Computed values

Task: estimate the r2SCAN result for U<sub>2</sub>Sb<sub>2</sub>BiAs [P-4m2] (remark: doubtful: the cells may be in different spin or electronic states, so their differences needn't come from the stated change).
Answer: net magnetic moment 0.64 μB per atom